Calculated properties

When a surface Co atom (bonded to 9 Co, and to Al of the adsorbate; level with the adsorbate-free surface's top heavy atom; one of 3 alike) beside reacted AlMeCl2 (split into CH3Al (on Co) and 2 × Cl (on Co)) on pristine Co(0001) (coverage 1.19 per nm²) is calculated with PBEsol ΔSCF on r2SCAN+rVV10 geometries (remark: its lab check passed, but had no case like this; other products may be lower; about the mean of a spin-split line), the ΔBE(Co 2p3/2) vs. the substrate peak is -0.13 eV.